{"compound": "Ti4C2O", "space_group": "C2/m", "system": "(100) surface", "method": "the study of adsorption in HSE06+D4 (starting from r2SCAN's structures)", "hydrogen adsorption energy E_ads at the HSE06-D4 level [eV]": -1.64}
{"compound": "Ti2CuSb3 (001) surface", "space_group": "#115", "method": "the study of adsorption in HSE06+D4 (starting from r2SCAN's structures)", "hydrogen adsorption energy E_ads at the HSE06-D4 level [eV]": -0.11}
{"compound": "Zr4Al2S (31-1) surface", "space_group": "#12", "method": "the study of adsorption in HSE06+D4 (starting from r2SCAN's structures)", "hydrogen adsorption energy E_ads at the HSE06-D4 level [eV]": -1.37}
{"compound": "Al2GeS (110) surface", "space_group": "#122", "method": "the study of adsorption in HSE06+D4 (starting from r2SCAN's structures)", "hydrogen adsorption energy E_ads at the HSE06-D4 level [eV]": -0.13}
{"compound": "Ca2Pt8Si", "space_group": "P-6m2", "system": "(0001) surface", "method": "the study of adsorption in HSE06+D4 (starting from r2SCAN's structures)", "hydrogen adsorption energy E_ads at the HSE06-D4 level [eV]": -0.732}
{"compound": "Cu2NiO3 (021) surface", "space_group": "#59", "system": "slab: large", "method": "the study of adsorption in HSE06+D4 (starting from r2SCAN's structures)", "hydrogen adsorption energy E_ads at the HSE06-D4 level [eV]": -1.208}
{"compound": "Mo2Te3Se", "space_group": "P3m1", "system": "(11-20) surface", "method": "the study of adsorption in HSE06+D4 (starting from r2SCAN+rVV10's structures)", "hydrogen adsorption energy E_ads at the HSE06-D4 level [eV]": -0.43}
{"compound": "Ga2SiS (110) surface", "space_group": "#122", "method": "the study of adsorption in HSE06+D4 (starting from r2SCAN's structures)", "hydrogen adsorption energy E_ads at the HSE06-D4 level [eV]": -0.16}